Calculated properties

With PET-OMat-S (machine-learned potential), we obtain for VRu3O8 (space group Immm) a shear modulus (Hill average) of 91.57 GPa, a Young's modulus (Hill average) of 242.8 GPa, a Poisson's ratio (Hill average) of 0.326, a longitudinal speed of sound in a polycrystal of 7.524 km/s, a transverse speed of sound in a polycrystal of 3.823 km/s and an elastic Debye temperature of 579.8 K.
With MACE-MPA-0 (machine-learned potential), we obtain for GaHf₂O (space group R3m) (remark: doubtful: it relaxed to a cell whose proportions differ from the given one's by over 8%) a shear modulus (Hill average) of 51.80 GPa, a Young's modulus (Hill average) of 137.9 GPa, an elastic constant C11 of 177.6 GPa, an elastic constant C12 of 101.4 GPa, an elastic constant C13 of 116.5 GPa and an elastic constant C33 of 209.1 GPa.
Calculations on ZnGePAs (space group Cc) with PET-OMAD-S+D3(BJ) (machine-learned potential) yield a shear modulus (Hill average) of 42.46 GPa, a Young's modulus (Hill average) of 107.9 GPa, a highest zone-centre vibration of the computed cell of 384.6 cm⁻¹, a Poisson's ratio (Hill average) of 0.271, a longitudinal speed of sound in a polycrystal of 5.213 km/s and a transverse speed of sound in a polycrystal of 2.921 km/s.
With GFN1-xTB (tight binding), we obtain for WV₄C₄ (space group I4/m) a shear modulus (Hill average) of 122.1 GPa, a Young's modulus (Hill average) of 306.8 GPa, an elastic constant C11 of 412.1 GPa, an elastic constant C12 of 105.0 GPa, an elastic constant C13 of 108.8 GPa and an elastic constant C33 of 418.8 GPa.
With DFT (LDA), we obtain for Mg₂SCl₂ (space group R3̄m) a shear modulus (Hill average) of 25.12 GPa, a Young's modulus (Hill average) of 62.83 GPa, an elastic constant C11 of 102.5 GPa, an elastic constant C12 of 27.22 GPa and an elastic constant C13 of 20.44 GPa.
With SevenNet-l3i5 (machine-learned potential), we obtain for LiAlSnPbO6 (space group R3) a shear modulus (Hill average) of 64.56 GPa, a Young's modulus (Hill average) of 161.4 GPa, an elastic constant C11 of 225.8 GPa, an elastic constant C12 of 86.07 GPa, an elastic constant C13 of 50.91 GPa and an elastic constant C33 of 163.7 GPa.
Calculations on V₄Ni₅ZnO₁₆ (space group C2/m) with DFT-PBEsol yield a shear modulus (Hill average) of 64.24 GPa, a Young's modulus (Hill average) of 167.8 GPa, a highest zone-centre vibration of the computed cell of 833.0 cm⁻¹, a largest spin moment on one atom of 1.486 μB, an energy of mixing from Zn3V2O8 and Ni3V2O8 in the Cmce structure of 2.471 meV/atom and a Poisson's ratio (Hill average) of 0.306.
With DFT-PBEsol, we obtain for GaAl3SbAs3 (space group P3m1) a shear modulus (Hill average) of 33.99 GPa, a Young's modulus (Hill average) of 86.78 GPa, an elastic constant C11 of 112.8 GPa, an elastic constant C12 of 45.77 GPa, an elastic constant C13 of 32.21 GPa and an elastic constant C33 of 136.6 GPa.
With PET-OMAD-S (machine-learned potential), we obtain for Pt₂NbAl (space group P4/mmm) a shear modulus (Hill average) of 85.23 GPa, a Young's modulus (Hill average) of 225.8 GPa, an elastic constant C11 of 325.4 GPa, an elastic constant C12 of 124.5 GPa, an elastic constant C13 of 188.4 GPa and an elastic constant C33 of 284.6 GPa.
With PET-MAD-S 1.6+D3(BJ) (machine-learned potential), we obtain for Al₂GeO₅ (space group Cmcm) a shear modulus (Hill average) of 111.3 GPa, a Young's modulus (Hill average) of 284.1 GPa, a Poisson's ratio (Hill average) of 0.276, a longitudinal speed of sound in a polycrystal of 9.067 km/s, a transverse speed of sound in a polycrystal of 5.041 km/s and an elastic Debye temperature of 781.4 K.
Calculations on Si₅CGe₄ (space group I4̄m2) with hybrid DFT (HSE06) yield a shear modulus (Hill average) of 70.81 GPa, a Young's modulus (Hill average) of 171.5 GPa, an elastic constant C11 of 197.7 GPa, an elastic constant C12 of 36.39 GPa, an elastic constant C13 of 61.65 GPa and an elastic constant C33 of 174.9 GPa.
With rVV10, we obtain for SnGa₂GeSe₂ (space group R3m) a shear modulus (Hill average) of 15.61 GPa, a Young's modulus (Hill average) of 40.45 GPa, an elastic constant C11 of 68.86 GPa, an elastic constant C12 of 26.83 GPa, an elastic constant C13 of 17.29 GPa and an elastic constant C33 of 45.35 GPa.
With DFT-PBEsol, we obtain for Ca₃SrSiGeO₈ (space group C2) a shear modulus (Hill average) of 40.04 GPa, a Young's modulus (Hill average) of 105.6 GPa, a highest zone-centre vibration of the computed cell of 879.6 cm⁻¹, an energy of mixing from Sr4SiGeO8 and Ca4SiGeO8 in the F222 structure of 3.486 meV/atom, a Poisson's ratio (Hill average) of 0.319 and a longitudinal speed of sound in a polycrystal of 6.347 km/s.
With hybrid DFT (HSE06), we obtain for ZnMg₇Si₄ (space group P4̄3m) a shear modulus (Hill average) of 46.89 GPa, a Young's modulus (Hill average) of 111.3 GPa, an elastic constant C11 of 125.3 GPa, an elastic constant C12 of 26.33 GPa, an elastic constant C44 of 45.22 GPa and a Poisson's ratio (Hill average) of 0.187.
With Stillinger-Weber (force field), we obtain for HgCd₄SeTe₄ (space group R3m) a shear modulus (Hill average) of 20.21 GPa, a Young's modulus (Hill average) of 52.66 GPa, an elastic constant C11 of 73.76 GPa, an elastic constant C12 of 31.18 GPa, an elastic constant C13 of 28.57 GPa and an elastic constant C33 of 76.73 GPa.
With MACE-MPA-0 (machine-learned potential), we obtain for Nb₂Ta₃HfC₆ (space group P3m1) a shear modulus (Hill average) of 204.5 GPa, a Young's modulus (Hill average) of 513.0 GPa, an elastic constant C11 of 606.5 GPa, an elastic constant C12 of 200.7 GPa, an elastic constant C13 of 232.0 GPa and an elastic constant C33 of 590.8 GPa.
With PET-MAD-S 1.6 (machine-learned potential), we obtain for Zn₃SeTe₂ (space group Pmm2) a shear modulus (Hill average) of 25.77 GPa, a Young's modulus (Hill average) of 66.02 GPa, a Poisson's ratio (Hill average) of 0.281, a longitudinal speed of sound in a polycrystal of 3.910 km/s, a transverse speed of sound in a polycrystal of 2.157 km/s and an elastic Debye temperature of 240.0 K.
Calculations on B20 RhSi (space group P2₁3) with DFT (r2SCAN) yield a shear modulus (Hill average) of 95.12 GPa, a Young's modulus (Hill average) of 252.8 GPa, an elastic constant C11 of 359.6 GPa, an elastic constant C12 of 189.0 GPa, an elastic constant C44 of 102.3 GPa and a Poisson's ratio (Hill average) of 0.329.
With MACE-MPA-0 (machine-learned potential), we obtain for Ta₂PbO₆ (space group P4/mmm) a shear modulus (Hill average) of 83.39 GPa, a Young's modulus (Hill average) of 218.8 GPa, an elastic constant C11 of 368.4 GPa, an elastic constant C12 of 84.92 GPa, an elastic constant C13 of 125.0 GPa and an elastic constant C33 of 336.0 GPa.
Calculations on Al₃InSc₂N₆ (space group Pm) with SevenNet-l3i5 (machine-learned potential) yield a shear modulus (Hill average) of 102.7 GPa, a Young's modulus (Hill average) of 263.9 GPa, a highest zone-centre vibration of the computed cell of 720.2 cm⁻¹, a Poisson's ratio (Hill average) of 0.285, a longitudinal speed of sound in a polycrystal of 8.268 km/s and a transverse speed of sound in a polycrystal of 4.533 km/s.
Calculations on MoMgBr₆ (space group R3̄) with hybrid DFT (HSE06) yield a shear modulus (Hill average) of 16.02 GPa, a Young's modulus (Hill average) of 39.13 GPa, an elastic constant C11 of 38.77 GPa, an elastic constant C12 of 9.27 GPa, an elastic constant C13 of 16.24 GPa and an elastic constant C33 of 56.08 GPa.
Calculations on Y2VPt3 (space group R-3m) with PET-OMat-S (machine-learned potential) yield a shear modulus (Hill average) of 68.86 GPa, a Young's modulus (Hill average) of 178.4 GPa, an elastic constant C11 of 270.0 GPa, an elastic constant C12 of 93.07 GPa, an elastic constant C13 of 82.27 GPa and an elastic constant C33 of 253.3 GPa.
With PET-OMat-S (machine-learned potential), we obtain for Ca₃SSe₂ (space group Immm) a shear modulus (Hill average) of 34.37 GPa, a Young's modulus (Hill average) of 83.93 GPa, a Poisson's ratio (Hill average) of 0.221, a longitudinal speed of sound in a polycrystal of 5.333 km/s, a transverse speed of sound in a polycrystal of 3.192 km/s and an elastic Debye temperature of 357.5 K.
Calculations on BAl₃N₂As₂ (space group Cm) with MACE-MPA-0 (machine-learned potential) yield a shear modulus (Hill average) of 46.51 GPa, a Young's modulus (Hill average) of 123.2 GPa, a Poisson's ratio (Hill average) of 0.324, a longitudinal speed of sound in a polycrystal of 6.782 km/s, a transverse speed of sound in a polycrystal of 3.461 km/s and an elastic Debye temperature of 474.4 K.
Calculations on Sn₃CaTe₄ (space group Pm3̄m) with SG4 yield a shear modulus (Hill average) of 25.45 GPa, a Young's modulus (Hill average) of 64.96 GPa, a highest zone-centre vibration of the computed cell of 178.0 cm⁻¹, a Poisson's ratio (Hill average) of 0.276, a longitudinal speed of sound in a polycrystal of 3.670 km/s and a transverse speed of sound in a polycrystal of 2.042 km/s.
Calculations on BiLaRb₂Se₄ (space group P2/m) with PET-MAD-S 1.6 (machine-learned potential) yield a shear modulus (Hill average) of 19.35 GPa, a Young's modulus (Hill average) of 48.66 GPa, a Poisson's ratio (Hill average) of 0.258, a longitudinal speed of sound in a polycrystal of 3.372 km/s, a transverse speed of sound in a polycrystal of 1.927 km/s and an elastic Debye temperature of 198.2 K.
With PET-OMat-S (machine-learned potential), we obtain for GaGeSb₂ (space group R3̄m) a shear modulus (Hill average) of 17.39 GPa, a Young's modulus (Hill average) of 47.88 GPa, an elastic constant C11 of 86.68 GPa, an elastic constant C12 of 46.31 GPa, an elastic constant C13 of 60.25 GPa and an elastic constant C33 of 76.15 GPa.
With SevenNet-0 (machine-learned potential), we obtain for LaRb₃F₆ (space group C2/m) a shear modulus (Hill average) of 10.29 GPa, a Young's modulus (Hill average) of 27.16 GPa, a Poisson's ratio (Hill average) of 0.319, a longitudinal speed of sound in a polycrystal of 3.303 km/s, a transverse speed of sound in a polycrystal of 1.702 km/s and an elastic Debye temperature of 197.2 K.
Calculations on LiNa₂SbS₄ (space group P4̄2m) with PET-OMat-S (machine-learned potential) yield a shear modulus (Hill average) of 3.84 GPa, a Young's modulus (Hill average) of 9.92 GPa, an elastic constant C11 of 20.18 GPa, an elastic constant C12 of 2.26 GPa, an elastic constant C13 of 2.06 GPa and an elastic constant C33 of 19.02 GPa.
Calculations on Th₄N₄Br₃Cl (space group I4mm) with PET-MAD-S 1.6 (machine-learned potential) yield a shear modulus (Hill average) of 39.69 GPa, a Young's modulus (Hill average) of 96.35 GPa, a highest zone-centre vibration of the computed cell of 666.6 cm⁻¹, an energy of mixing from ThNCl and ThNBr in the P4/nmm structure of 5.786 meV/atom, a Poisson's ratio (Hill average) of 0.214 and a longitudinal speed of sound in a polycrystal of 3.643 km/s.
Calculations on Al₄In₃P₄As₃ (space group R3m) with PET-OMat-S (machine-learned potential) yield a shear modulus (Hill average) of 35.56 GPa, a Young's modulus (Hill average) of 90.18 GPa, an elastic constant C11 of 117.6 GPa, an elastic constant C12 of 41.14 GPa, an elastic constant C13 of 33.85 GPa and an elastic constant C33 of 130.9 GPa.
With PET-MAD-S 1.6 (machine-learned potential), we obtain for Ba2AuP (space group Fm-3m) a shear modulus (Hill average) of 22.28 GPa, a Young's modulus (Hill average) of 56.86 GPa, an elastic constant C11 of 87.81 GPa, an elastic constant C12 of 19.53 GPa, an elastic constant C44 of 16.64 GPa and a Poisson's ratio (Hill average) of 0.276.